Simulation summary

MS-PBEl gives orthorhombic Au5Pd3Rh [Imm2] (remark: doubtful: it includes the strain energy of another functional's geometry) an E_f of 0.00 eV/atom.

DFT (PBEsol) predicts that the tetragonal CrNb4Si3 (101) surface [I4/mcm] (6.6 Å film) (remark: doubtful) has a nearest-neighbor distance averaged over all atoms of 2.524 Å, a distance between the top and bottom atomic planes of the slab of 5.440 Å and a minimum distance between any two atoms of 2.357 Å.